Relaxed structures from a DFT study of interstitial H in amorphous In-Ga-Mg oxide (In:Ga:Mg = 1:1:1)

They can include metastable forms and reference structures, such as a clean host or a free molecule. Learned potentials proposed many of the starting structures, and made any amorphous part.

A periodic cell (Ga22HIn22Mg22O88, charge +1), relaxed in r2SCAN:
155
Lattice="12.4288 0 0 0 12.4288 0 0 0 12.4288" pbc="T T T"
O 8.382 11.453 0.319
In 1.893 0.119 0.367
O 8.421 1.743 0.421
Ga 1.354 4.446 0.404
In 6.717 4.582 0.443
O 8.47 5.647 0.433
O 5.472 6.351 0.477
Mg 6.699 0.913 0.618
In 1.893 8.795 0.646
Ga 9.612 0.386 0.667
O 0.245 2.739 0.707
O 5.72 2.818 0.702
Ga 11.41 6.904 0.717
Ga 8.45 9.665 0.701
Ga 11.095 3.799 0.897
O 2.381 6.648 0.916
O 3.12 1.721 1.04
O 12.33 8.482 0.986
O 12.188 5.277 1.144
O 4.944 9.691 1.684
In 6.258 7.97 1.777
O 2.118 4.153 2.145
O 10.882 10.779 2.056
O 1.032 0.217 2.246
O 5.807 0.261 2.192
O 10.379 0.925 2.327
O 9.962 3.893 2.33
O 10.491 7.013 2.339
O 8.159 8.875 2.309
H 3.416 9.499 2.433
In 8.878 5.739 2.525
In 1.105 2.307 2.649
O 6.988 4.775 2.585
Ga 2.407 5.903 2.587
O 2.452 9.372 2.585
In 4.121 1.324 2.849
In 11.166 8.905 2.839
Ga 5.208 11.082 2.846
Ga 9.556 2.326 3.147
O 7.802 1.797 3.288
O 3.581 11.787 3.374
Ga 6.778 3.276 3.536
Ga 10.742 11.955 3.51
O 1.129 6.755 3.553
O 3.892 5.725 3.678
In 1.554 11.288 3.764
O 6.259 7.793 3.864
O 12.395 3.335 4.029
O 5.108 2.757 4.069
O 0.292 9.584 4.081
Mg 8.088 9.564 4.141
O 6.447 10.797 4.141
O 2.582 2.043 4.195
Mg 7.529 0.053 4.294
Mg 1.966 8.374 4.319
O 9.212 11.402 4.426
In 0.098 5.271 4.567
O 8.69 5.943 4.605
Ga 4.788 7.039 4.644
O 12.027 0.13 4.731
O 10.01 8.822 4.732
In 3.454 3.963 4.82
O 10.034 2.301 4.919
O 3.882 8.598 5.014
O 7.234 3.547 5.39
Ga 9.707 7.158 5.412
Mg 11.894 2.17 5.518
Mg 5.661 9.613 5.487
O 11.502 6.644 5.735
Mg 12.067 8.673 5.717
O 1.891 5.064 5.796
Mg 7.246 5.413 5.784
Mg 2.749 0.929 5.938
O 2.037 11.375 5.858
Ga 8.663 2.511 6.029
O 5.386 5.948 6.024
O 7.534 0.989 6.07
O 4.618 0.402 6.246
In 5.69 2.156 6.23
O 1.433 8.281 6.259
O 7.611 9.612 6.3
In 9.479 10.52 6.474
O 3.754 3.021 6.696
In 0.145 11.835 6.675
Mg 2.973 9.398 6.786
O 1.05 1.584 6.869
O 11.74 3.755 6.87
O 11.5 10.017 6.964
Mg 1.958 6.666 7.115
O 9.419 7.286 7.218
O 4.815 10.048 7.207
In 1.39 3.715 7.322
O 9.889 12.165 7.633
O 7.673 5.113 7.688
Mg 11.094 6.267 7.684
Ga 4.898 11.799 7.718
O 9.1 2.662 7.807
Ga 5.128 6.324 7.848
O 3.63 7.382 7.802
In 8.048 0.726 8.178
Mg 6.649 9.696 8.23
O 6.263 2.336 8.288
Ga 8.085 6.776 8.31
Ga 10.767 3.275 8.401
O 6.431 7.582 8.404
O 1.149 5.571 8.527
O 6.546 11.742 8.596
Mg 12.383 9.485 8.713
O 0.407 11.945 8.727
Mg 4.273 2.934 8.781
Ga 6.876 3.983 8.913
O 5.155 4.78 8.875
Mg 1.048 1.429 9.016
O 11.621 7.684 8.99
O 2.003 9.556 8.982
O 3.67 12.359 9.014
O 2.318 3.167 9.129
O 10.609 4.973 9.147
O 11.579 1.964 9.408
Mg 10.786 12.265 9.5
In 3.566 8.351 9.68
O 8.18 9.657 9.714
Ga 2.253 4.838 10.017
Mg 12.171 6.039 10.035
O 5.341 9.377 10.038
O 8.851 0.581 10.099
O 8.474 6.947 10.099
In 1.933 11.33 10.09
In 10.012 8.546 10.23
O 11.239 10.302 10.158
O 3.277 6.362 10.379
Mg 6.961 8.25 10.477
Ga 4.634 0.305 10.575
O 4.492 2.113 10.638
O 7.705 3.905 10.576
Mg 7.762 11.433 10.621
O 1.294 0.861 10.945
In 9.409 5.245 10.978
Mg 8.813 2.288 11.073
O 0.788 4.798 11.113
Mg 11.991 1.91 11.384
O 10.923 6.678 11.425
O 6.083 12.089 11.513
O 3.503 11.621 11.641
O 10.41 3.392 11.674
O 11.047 0.192 11.95
O 3.556 8.509 11.881
O 3.199 4.38 12.005
In 5.061 10.133 12.01
Ga 3.787 6.396 12.149
O 1.149 10.603 12.132
Ga 4.08 2.799 12.286
O 6.888 8.918 12.338
O 9.947 9.064 12.309
In 11.477 10.526 12.299

A periodic cell (Ga22In22Mg22O88), relaxed in r2SCAN:
154
Lattice="12.4288 0 0 0 12.4288 0 0 0 12.4288" pbc="T T T"
O 6.811 8.825 0.069
O 5.288 6.13 0.283
In 2.015 0.058 0.382
Ga 1.308 4.484 0.407
O 8.387 1.66 0.487
In 6.737 4.566 0.514
O 8.378 5.824 0.515
O 8.359 11.355 0.54
O 5.731 2.792 0.634
O 2.13 6.328 0.618
O 0.172 2.769 0.743
Ga 9.596 0.328 0.766
Mg 6.633 0.927 0.758
Ga 11.39 6.884 0.831
In 2.002 8.631 0.8
Ga 8.392 9.52 0.827
O 3.297 1.588 0.983
Ga 10.999 3.788 0.979
O 12.359 8.447 1.046
O 12.134 5.249 1.287
In 5.236 7.933 1.456
O 4.788 9.986 1.482
O 2.183 4.152 2.086
O 10.998 10.841 2.125
O 1.045 0.336 2.228
O 10.368 0.982 2.365
O 3.196 7.917 2.394
O 5.88 0.28 2.462
O 10.077 3.995 2.532
Ga 2.505 5.997 2.505
O 8.656 8.773 2.474
O 7.017 4.787 2.606
In 8.305 6.554 2.564
O 10.585 6.895 2.577
In 1.077 2.404 2.669
In 4.101 1.315 2.913
In 11.163 8.937 2.86
Ga 5.131 11.044 2.884
Ga 9.556 2.406 3.199
O 6.281 7.474 3.191
O 7.818 1.86 3.33
O 3.464 11.72 3.256
O 1.116 6.661 3.493
Ga 10.704 12.024 3.541
Ga 6.804 3.344 3.603
In 11.91 5.434 3.719
O 3.941 5.629 3.682
In 1.451 11.482 3.849
O 0.603 9.524 3.881
O 5.131 2.776 4.103
O 0.037 3.476 4.105
Mg 8.233 9.688 4.146
O 6.466 10.647 4.065
Mg 7.399 0.077 4.203
O 2.566 2.038 4.198
Mg 2.195 8.207 4.196
Ga 4.997 6.958 4.435
O 9.169 11.477 4.429
O 8.547 6.293 4.64
O 12.025 0.09 4.75
In 3.414 3.951 4.826
O 10.18 8.959 4.84
O 10.045 2.221 4.97
O 4.2 8.539 5.001
Mg 11.872 2.316 5.549
O 7.318 3.546 5.45
Ga 9.79 7.261 5.48
O 11.525 6.607 5.586
Mg 12.261 8.682 5.626
Mg 5.8 9.654 5.584
Mg 7.4 5.397 5.894
O 2.073 11.565 5.876
O 4.681 0.337 5.993
Mg 2.777 1.073 6.017
O 2.153 5.086 5.967
O 5.607 6.101 5.973
O 7.518 0.915 6.106
Ga 8.678 2.406 6.091
O 1.616 8.248 6.143
In 5.718 2.136 6.21
O 7.682 9.659 6.33
In 9.582 10.526 6.484
O 3.784 2.848 6.684
Mg 3.224 9.127 6.737
In 0.215 11.903 6.725
O 0.954 1.669 6.855
O 11.648 10.03 6.94
O 11.566 3.811 6.983
Mg 1.985 6.638 7.112
In 1.227 3.807 7.229
O 4.873 10.063 7.239
O 9.528 7.25 7.284
Ga 4.717 11.841 7.547
Mg 11.232 6.109 7.631
O 7.753 5.122 7.794
Ga 5.198 6.401 7.78
O 3.667 7.429 7.833
O 9.765 12.078 7.78
O 9.068 2.576 7.878
In 7.942 0.7 8.282
O 6.282 2.368 8.273
Ga 8.161 6.807 8.361
O 6.501 7.623 8.414
Mg 6.576 9.754 8.403
Ga 10.675 3.276 8.532
O 0.921 5.631 8.482
Mg 4.208 2.98 8.7
O 3.511 0.086 8.784
O 5.148 4.827 8.777
Mg 12.375 9.476 8.768
O 0.36 12.022 8.765
O 6.178 11.955 8.777
Ga 6.847 4.007 8.95
O 2.217 3.195 9.016
Mg 1.001 1.511 9.054
O 11.565 7.706 9.061
O 1.96 9.534 9.105
O 10.514 4.986 9.247
O 11.521 1.968 9.52
Mg 10.768 12.284 9.583
In 3.501 8.305 9.783
O 8.11 9.75 9.875
Ga 2.03 4.774 9.954
O 5.322 9.321 10.048
In 1.983 11.42 9.992
Mg 12.052 6.07 10.101
Ga 4.876 0.275 10.243
O 8.805 0.592 10.181
O 8.48 7.016 10.162
O 11.284 10.319 10.245
O 3.069 6.292 10.257
In 10.011 8.588 10.312
O 4.562 2.065 10.479
O 7.646 3.934 10.644
Mg 6.954 8.241 10.59
Mg 7.908 11.452 10.938
O 1.26 0.835 11.004
O 0.622 4.715 11.111
In 9.336 5.289 11.081
Mg 8.731 2.296 11.163
O 3.582 11.67 11.352
Mg 11.971 1.868 11.485
O 10.882 6.677 11.553
O 6.138 12.149 11.571
O 10.28 3.424 11.779
O 3.11 4.166 11.799
In 5.085 10.268 11.905
O 10.996 0.139 12.002
Ga 3.631 6.045 11.975
O 3.662 8.372 11.967
Ga 4.13 2.674 12.152
O 9.947 9.102 12.377
O 1.296 10.525 12.386
In 11.585 10.505 12.39

A periodic cell (Ga22In22Mg22O88), relaxed in HSE06:
154
Lattice="12.4288 0 0 0 12.4288 0 0 0 12.4288" pbc="T T T"
O 1.272 10.538 0.041
O 6.8 8.822 0.066
O 5.266 6.137 0.298
In 2.009 0.066 0.383
Ga 1.295 4.488 0.405
O 8.36 1.643 0.474
O 8.351 5.82 0.528
O 8.357 11.336 0.535
O 5.73 2.817 0.584
In 6.71 4.59 0.558
O 2.133 6.324 0.625
Mg 6.598 0.944 0.729
O 0.169 2.77 0.735
Ga 9.565 0.322 0.764
Ga 11.386 6.87 0.836
In 1.997 8.635 0.806
Ga 8.388 9.504 0.823
O 3.324 1.569 0.964
Ga 10.996 3.781 0.976
O 12.369 8.418 1.044
O 12.127 5.24 1.292
In 5.226 7.944 1.453
O 4.808 9.992 1.482
O 2.171 4.154 2.074
O 11.016 10.807 2.138
O 1.075 0.375 2.241
O 5.866 0.309 2.436
O 10.342 0.951 2.365
O 3.194 7.916 2.386
O 10.075 3.961 2.522
Ga 2.501 5.994 2.504
O 8.625 8.752 2.466
O 7.026 4.773 2.632
In 8.299 6.562 2.573
O 10.598 6.9 2.584
In 1.072 2.431 2.674
In 4.092 1.327 2.908
In 11.245 8.919 2.867
Ga 5.144 11.073 2.867
Ga 9.567 2.385 3.209
O 6.268 7.439 3.16
O 3.477 11.738 3.252
O 7.829 1.854 3.357
O 1.121 6.664 3.498
Ga 10.717 12.003 3.533
Ga 6.812 3.331 3.626
In 11.917 5.452 3.731
O 3.922 5.621 3.697
In 1.471 11.5 3.84
O 0.659 9.535 3.876
O 6.476 10.674 4.046
O 5.137 2.772 4.114
O 0.025 3.493 4.101
Mg 8.258 9.699 4.123
Mg 7.421 0.076 4.216
O 2.575 2.074 4.191
Mg 2.217 8.206 4.185
Ga 5.014 6.932 4.422
O 9.187 11.477 4.431
O 8.563 6.311 4.639
O 12.029 0.06 4.747
O 10.255 8.959 4.814
In 3.428 3.954 4.851
O 10.053 2.213 4.98
O 4.246 8.523 4.983
O 7.327 3.545 5.465
Ga 9.805 7.285 5.475
Mg 11.872 2.345 5.557
O 11.534 6.607 5.595
Mg 12.298 8.697 5.63
Mg 5.863 9.634 5.558
Mg 7.42 5.403 5.888
O 2.08 11.615 5.851
O 4.677 0.356 6.005
Mg 2.78 1.102 6.009
O 2.165 5.075 5.994
O 5.623 6.098 5.971
O 7.516 0.914 6.114
Ga 8.68 2.395 6.093
O 1.657 8.253 6.136
In 5.725 2.134 6.22
O 7.759 9.591 6.203
In 9.6 10.525 6.455
O 3.805 2.856 6.689
Mg 3.314 9.053 6.695
In 0.244 11.904 6.712
O 0.953 1.693 6.85
O 11.665 10.043 6.938
O 11.565 3.814 7.001
Mg 1.987 6.64 7.114
In 1.211 3.822 7.242
O 4.918 10.057 7.204
O 9.533 7.25 7.275
Ga 4.717 11.83 7.529
Mg 11.221 6.124 7.641
O 7.754 5.14 7.788
Ga 5.216 6.402 7.778
O 3.675 7.42 7.85
O 9.714 12.031 7.797
O 9.075 2.56 7.874
In 7.933 0.695 8.289
O 6.293 2.371 8.269
Ga 8.168 6.821 8.357
O 6.509 7.634 8.401
Ga 10.663 3.283 8.542
O 0.913 5.654 8.487
Mg 6.524 9.757 8.467
Mg 4.208 3.003 8.699
O 0.356 12.037 8.746
O 3.512 0.032 8.781
O 5.166 4.831 8.77
Mg 12.354 9.483 8.786
O 6.17 11.947 8.766
Ga 6.862 4.009 8.936
O 2.206 3.216 9.014
Mg 0.974 1.524 9.056
O 11.536 7.721 9.085
O 1.914 9.522 9.194
O 10.501 4.99 9.252
O 11.508 1.974 9.53
Mg 10.744 12.274 9.568
In 3.467 8.299 9.801
Ga 2.011 4.798 9.949
O 8.087 9.751 9.888
In 1.974 11.434 9.977
Mg 12.018 6.078 10.112
O 5.294 9.298 10.061
Ga 4.854 0.258 10.234
O 8.788 0.593 10.181
O 8.477 7.024 10.159
O 3.084 6.287 10.263
In 9.994 8.602 10.322
O 11.265 10.333 10.251
O 4.534 2.045 10.458
O 7.664 3.934 10.616
Mg 6.949 8.238 10.602
Mg 7.897 11.454 10.948
O 1.243 0.816 11.004
O 0.621 4.751 11.114
In 9.31 5.29 11.089
Mg 8.718 2.299 11.165
O 3.559 11.656 11.35
Mg 11.952 1.842 11.493
O 10.851 6.661 11.571
O 6.114 12.134 11.559
O 10.26 3.428 11.787
O 3.097 4.16 11.797
In 5.063 10.263 11.905
O 10.977 0.133 12.02
Ga 3.621 6.024 11.983
O 3.637 8.392 11.973
Ga 4.121 2.671 12.128
O 9.949 9.111 12.37
In 11.575 10.515 12.395

A periodic cell (Ga22HIn22Mg22O88, charge +1), relaxed in r2SCAN:
155
Lattice="12.4288 0 0 0 12.4288 0 0 0 12.4288" pbc="T T T"
In 11.584 10.542 0.036
O 6.809 8.83 0.077
O 9.939 9.086 0.091
O 5.274 6.132 0.237
In 2.052 0.055 0.411
Ga 1.258 4.519 0.367
O 8.377 1.699 0.511
In 6.733 4.591 0.515
O 8.382 5.844 0.494
O 5.716 2.818 0.63
O 2.11 6.341 0.579
O 8.356 11.377 0.561
O 0.143 2.798 0.723
Ga 9.577 0.363 0.789
Mg 6.623 0.953 0.769
Ga 11.321 6.94 0.765
In 1.987 8.628 0.766
Ga 10.965 3.806 0.942
Ga 8.349 9.552 0.897
O 3.278 1.631 1.002
O 12.35 8.465 1.021
O 12.073 5.294 1.206
In 5.195 7.929 1.432
O 4.795 9.991 1.487
O 2.129 4.18 2.046
O 1.028 0.332 2.221
O 11.005 10.839 2.162
O 10.37 0.986 2.386
O 3.166 7.922 2.374
O 5.893 0.287 2.475
O 10.109 4.006 2.539
Ga 2.466 6.011 2.473
O 10.536 6.911 2.52
O 8.616 8.798 2.533
In 1.091 2.406 2.632
O 7.049 4.79 2.607
In 8.281 6.592 2.569
In 4.12 1.33 2.91
In 11.169 8.918 2.858
Ga 5.141 11.046 2.891
O 6.246 7.453 3.149
Ga 9.576 2.42 3.218
O 3.47 11.74 3.234
O 7.838 1.865 3.339
O 1.061 6.665 3.448
Ga 6.82 3.345 3.601
In 11.881 5.376 3.611
O 3.906 5.639 3.644
Ga 10.719 12.03 3.559
In 1.467 11.482 3.832
O 0.611 9.541 3.864
O 5.142 2.792 4.107
O 0.043 3.433 4.086
O 6.469 10.659 4.086
Mg 7.403 0.083 4.206
O 2.577 2.047 4.185
Mg 2.163 8.194 4.163
Mg 8.234 9.686 4.203
Ga 4.97 6.96 4.402
O 9.188 11.477 4.459
O 8.476 6.405 4.677
O 12.038 0.105 4.773
In 3.42 3.969 4.802
O 10.27 8.933 4.869
O 10.052 2.234 4.989
O 4.2 8.549 4.976
Mg 11.901 2.235 5.509
O 7.325 3.549 5.451
O 11.469 6.396 5.5
Ga 9.829 7.242 5.48
Mg 12.273 8.779 5.617
Mg 5.81 9.644 5.593
O 2.138 5.082 5.946
Mg 7.348 5.407 5.858
O 5.548 6.078 5.942
O 2.105 11.521 5.863
O 4.682 0.347 6.017
Mg 2.8 1.054 5.985
O 7.511 0.918 6.116
Ga 8.675 2.401 6.099
O 1.598 8.244 6.113
In 5.71 2.15 6.21
O 7.724 9.63 6.315
In 9.582 10.588 6.487
O 3.756 2.861 6.685
Mg 3.223 9.132 6.676
In 0.27 11.903 6.735
O 1.001 1.598 6.874
O 11.619 3.654 7.007
O 11.634 10.068 6.962
Mg 1.96 6.639 7.088
In 1.321 3.724 7.19
O 4.869 10.064 7.237
Mg 11.268 5.602 7.339
O 9.701 7.194 7.332
Ga 4.693 11.839 7.565
O 7.781 5.156 7.745
Ga 5.191 6.432 7.749
O 3.65 7.448 7.812
O 9.725 12.081 7.843
O 9.055 2.576 7.893
In 7.907 0.717 8.303
O 6.273 2.4 8.265
Ga 8.201 6.835 8.315
O 6.533 7.645 8.343
H 10.859 7.762 8.292
O 0.833 5.629 8.405
Mg 6.548 9.765 8.431
Ga 10.68 3.176 8.573
Mg 4.224 3.014 8.712
O 3.488 0.057 8.819
O 5.166 4.866 8.756
Mg 12.341 9.731 8.837
O 0.356 11.923 8.799
O 6.156 11.964 8.795
Ga 6.865 4.047 8.911
O 2.214 3.193 9.023
Mg 1.035 1.454 9.078
O 11.474 7.9 9.057
O 10.512 4.944 9.174
O 1.892 9.51 9.205
O 11.539 1.895 9.548
Mg 10.711 12.314 9.645
In 3.479 8.304 9.77
Ga 1.989 4.777 9.936
O 8.068 9.77 9.934
Mg 11.995 6.069 9.984
O 5.308 9.304 10.045
O 8.478 7.042 10.127
In 2.003 11.394 10.071
O 8.773 0.627 10.207
O 3.03 6.292 10.22
Ga 4.87 0.289 10.263
O 11.182 10.36 10.339
O 4.552 2.078 10.482
In 9.9 8.675 10.47
O 7.64 3.969 10.611
Mg 6.917 8.217 10.602
O 1.277 0.821 11.026
In 9.322 5.308 11.046
Mg 7.892 11.486 10.972
O 0.569 4.756 11.065
Mg 8.685 2.329 11.178
O 3.604 11.682 11.401
Mg 11.993 1.833 11.508
O 10.868 6.752 11.452
O 6.133 12.169 11.589
O 10.245 3.457 11.743
O 3.066 4.171 11.767
Ga 3.61 6.04 11.94
In 5.101 10.269 11.91
O 10.979 0.16 12.034
O 3.664 8.371 11.958
Ga 4.11 2.7 12.15
O 1.296 10.541 12.368

A periodic cell (Ga22HIn22Mg22O88, charge +1), relaxed in HSE06:
155
Lattice="12.4288 0 0 0 12.4288 0 0 0 12.4288" pbc="T T T"
O 6.793 8.832 0.067
O 9.932 9.077 0.079
In 11.572 10.533 0.052
O 5.243 6.134 0.256
In 2.074 0.044 0.422
Ga 1.228 4.529 0.353
O 8.358 1.685 0.51
O 8.341 5.857 0.495
O 5.719 2.844 0.586
In 6.704 4.621 0.566
O 2.103 6.344 0.577
O 8.359 11.356 0.55
Mg 6.598 0.969 0.744
O 0.13 2.8 0.706
Ga 11.276 6.938 0.746
Ga 9.549 0.353 0.79
In 1.976 8.627 0.758
Ga 10.952 3.799 0.92
Ga 8.342 9.536 0.89
O 3.311 1.616 0.993
O 12.351 8.434 0.999
O 12.041 5.295 1.189
In 5.158 7.942 1.419
O 4.816 10.003 1.493
O 2.09 4.193 2.025
O 1.062 0.358 2.224
O 11.037 10.772 2.189
O 10.347 0.932 2.394
O 3.136 7.923 2.367
O 5.903 0.316 2.455
O 10.131 3.961 2.535
Ga 2.42 6.015 2.473
O 10.512 6.926 2.494
O 8.541 8.793 2.527
In 1.105 2.417 2.62
O 7.077 4.78 2.635
In 8.254 6.628 2.575
In 4.143 1.356 2.908
In 11.31 8.863 2.875
Ga 5.168 11.077 2.881
O 6.197 7.406 3.102
Ga 9.609 2.386 3.236
O 3.503 11.775 3.232
O 7.865 1.859 3.373
O 1.005 6.675 3.441
Ga 6.853 3.336 3.628
In 11.85 5.331 3.575
Ga 10.749 11.988 3.556
O 3.844 5.643 3.663
In 1.517 11.526 3.832
O 0.708 9.581 3.851
O 5.166 2.803 4.121
O 0.043 3.403 4.064
O 6.481 10.688 4.089
Mg 7.438 0.085 4.232
O 2.607 2.08 4.173
Mg 2.173 8.18 4.156
Mg 8.253 9.697 4.184
Ga 4.964 6.935 4.385
O 9.223 11.459 4.474
O 8.425 6.517 4.681
O 12.056 0.083 4.773
In 3.44 3.977 4.836
O 10.432 8.888 4.854
O 10.067 2.218 5.009
O 4.233 8.532 4.971
Mg 11.916 2.239 5.506
O 7.355 3.559 5.467
O 11.34 6.148 5.456
Ga 9.868 7.234 5.455
Mg 12.354 8.971 5.62
Mg 5.863 9.625 5.583
Mg 7.353 5.43 5.834
O 5.533 6.053 5.925
O 2.118 11.566 5.853
O 4.691 0.368 6.035
Mg 2.824 1.088 5.978
O 2.144 5.069 5.978
O 7.521 0.925 6.129
Ga 8.69 2.4 6.114
O 1.609 8.251 6.111
In 5.728 2.155 6.218
O 7.799 9.591 6.226
In 9.587 10.61 6.49
O 3.787 2.872 6.689
Mg 3.288 9.071 6.654
In 0.315 11.953 6.748
O 1.025 1.614 6.872
O 11.642 10.151 6.978
O 11.626 3.602 7.052
Mg 1.943 6.64 7.09
In 1.301 3.735 7.209
O 4.9 10.064 7.212
Mg 11.18 5.533 7.318
O 9.733 7.196 7.314
Ga 4.691 11.833 7.554
O 7.79 5.185 7.72
Ga 5.2 6.437 7.731
O 3.646 7.439 7.825
O 9.062 2.563 7.906
O 9.669 12.055 7.884
In 7.891 0.726 8.323
O 6.287 2.412 8.259
Ga 8.21 6.868 8.278
O 6.541 7.669 8.28
H 10.862 7.762 8.29
O 0.83 5.64 8.415
Mg 6.5 9.771 8.485
Ga 10.676 3.152 8.614
Mg 4.234 3.042 8.711
O 5.188 4.878 8.738
O 3.491 0.011 8.826
O 0.375 11.938 8.806
O 6.147 11.96 8.792
Ga 6.886 4.064 8.883
Mg 12.326 9.757 8.859
O 2.211 3.213 9.024
Mg 1.038 1.465 9.109
O 11.449 7.932 9.067
O 10.496 4.928 9.172
O 1.86 9.497 9.277
O 11.54 1.875 9.585
Mg 10.68 12.311 9.658
In 3.454 8.291 9.79
Ga 1.965 4.808 9.919
O 8.049 9.777 9.942
Mg 11.956 6.076 9.968
O 8.467 7.06 10.095
O 5.288 9.272 10.055
In 2.004 11.394 10.075
O 8.752 0.639 10.223
O 3.052 6.282 10.23
Ga 4.855 0.275 10.257
O 11.167 10.375 10.354
O 4.532 2.062 10.466
In 9.885 8.691 10.465
O 7.646 3.977 10.575
Mg 6.92 8.222 10.613
O 1.288 0.803 11.045
In 9.279 5.321 11.04
Mg 7.882 11.49 10.98
O 0.562 4.799 11.057
Mg 8.657 2.344 11.189
O 10.826 6.746 11.437
O 3.596 11.665 11.406
Mg 12.002 1.77 11.535
O 6.116 12.157 11.582
O 10.198 3.483 11.743
O 3.047 4.158 11.77
In 5.095 10.261 11.912
Ga 3.594 6 11.952
O 3.65 8.4 11.969
O 10.966 0.139 12.061
Ga 4.105 2.697 12.131
O 1.279 10.547 12.425

A periodic cell (Ga22HIn22Mg22O88, charge +1), relaxed in r2SCAN:
155
Lattice="12.4288 0 0 0 12.4288 0 0 0 12.4288" pbc="T T T"
O 8.411 11.409 0.301
In 1.912 0.09 0.422
O 8.389 1.71 0.412
In 6.723 4.546 0.449
Ga 1.353 4.579 0.449
O 8.459 5.648 0.445
O 5.456 6.295 0.488
Ga 9.601 0.37 0.645
In 1.906 8.723 0.642
Mg 6.667 0.901 0.683
O 0.233 2.783 0.72
O 5.713 2.791 0.739
Ga 11.341 6.936 0.71
Ga 8.473 9.626 0.704
O 2.249 6.481 0.783
Ga 11.081 3.811 0.899
O 12.343 8.469 0.994
O 3.11 1.714 1.092
O 12.123 5.311 1.153
O 5.019 9.64 1.663
In 6.3 7.905 1.755
O 10.899 10.75 2.09
O 2.092 4.234 2.223
O 5.773 0.207 2.264
O 0.958 0.273 2.254
O 10.326 0.901 2.319
O 9.939 3.879 2.332
O 10.453 7.052 2.344
O 8.153 8.872 2.317
H 3.678 8.979 2.346
In 8.878 5.731 2.545
O 2.793 8.579 2.515
In 1.101 2.365 2.627
O 6.985 4.764 2.592
Ga 2.398 6.045 2.585
In 4.072 1.237 2.903
In 11.269 8.886 2.867
Ga 5.149 10.998 2.865
Ga 9.51 2.313 3.131
O 3.437 11.636 3.19
O 7.755 1.782 3.273
Ga 6.73 3.263 3.528
Ga 10.678 11.946 3.508
O 1.065 6.794 3.574
O 3.854 5.756 3.7
O 6.29 7.725 3.835
In 1.43 11.482 3.892
O 0.454 9.598 4.035
O 5.062 2.739 4.065
O 12.387 3.331 4.05
Mg 8.087 9.565 4.134
O 2.541 1.98 4.208
O 6.398 10.763 4.164
Mg 7.462 0.039 4.287
Mg 2.061 8.375 4.346
O 9.159 11.393 4.429
In 0.095 5.273 4.551
O 8.724 5.949 4.623
Ga 4.815 7.03 4.644
O 10.081 8.844 4.741
O 11.962 0.104 4.753
In 3.393 3.948 4.77
O 10.001 2.293 4.903
O 3.959 8.598 5.098
O 7.208 3.54 5.38
Ga 9.746 7.174 5.416
Mg 11.851 2.191 5.53
Mg 5.69 9.603 5.55
O 11.533 6.656 5.748
Mg 12.14 8.685 5.705
O 1.879 5.053 5.801
Mg 7.26 5.411 5.778
O 1.99 11.508 5.918
Mg 2.736 1.008 6.045
Ga 8.638 2.508 6.023
O 5.405 5.947 6.033
O 7.518 0.98 6.072
O 4.614 0.388 6.234
In 5.668 2.161 6.233
O 1.484 8.277 6.275
O 7.637 9.601 6.31
In 9.511 10.497 6.471
O 3.698 2.975 6.674
In 0.085 11.886 6.755
O 0.985 1.61 6.911
O 11.7 3.78 6.883
Mg 3.058 9.284 6.872
O 11.538 10.004 6.967
Mg 1.958 6.641 7.126
O 9.431 7.28 7.219
In 1.357 3.719 7.337
O 4.846 10.05 7.258
O 9.953 12.152 7.628
O 7.683 5.094 7.687
Mg 11.102 6.24 7.681
Ga 4.909 11.81 7.728
O 9.095 2.638 7.802
Ga 5.134 6.32 7.848
O 3.632 7.382 7.822
In 8.079 0.699 8.166
O 6.244 2.33 8.285
Ga 8.095 6.761 8.302
Mg 6.666 9.7 8.259
Ga 10.755 3.264 8.418
O 6.441 7.573 8.404
O 1.143 5.552 8.539
O 6.561 11.748 8.61
Mg 12.406 9.46 8.726
Mg 4.267 2.916 8.804
O 0.414 11.956 8.791
Ga 6.867 3.973 8.909
O 5.148 4.767 8.859
O 11.632 7.666 8.988
O 2.02 9.54 9.032
O 3.685 12.366 9.03
Mg 1.047 1.441 9.071
O 2.312 3.146 9.136
O 10.595 4.963 9.159
O 11.577 1.971 9.443
Mg 10.804 12.26 9.561
In 3.573 8.317 9.724
O 8.194 9.652 9.723
Ga 2.242 4.8 10.043
Mg 12.166 6.022 10.042
O 8.864 0.566 10.095
O 8.478 6.933 10.091
O 5.351 9.356 10.053
In 1.949 11.326 10.122
In 10.025 8.529 10.233
O 11.267 10.277 10.184
O 3.29 6.316 10.365
Mg 6.976 8.227 10.469
Ga 4.65 0.288 10.598
O 7.686 3.895 10.581
Mg 7.774 11.426 10.644
O 4.5 2.094 10.668
O 1.307 0.846 10.999
In 9.396 5.232 10.983
Mg 8.793 2.275 11.073
O 0.773 4.786 11.129
Mg 12.003 1.92 11.423
O 10.907 6.674 11.411
O 6.093 12.07 11.548
O 10.379 3.381 11.688
O 3.518 11.596 11.659
O 11.05 0.176 11.944
O 3.585 8.439 11.907
O 3.202 4.339 11.999
In 5.087 10.101 12.018
Ga 3.785 6.322 12.139
O 1.179 10.574 12.206
Ga 4.072 2.77 12.319
O 6.924 8.867 12.326
O 9.98 9.025 12.326
In 11.496 10.508 12.327
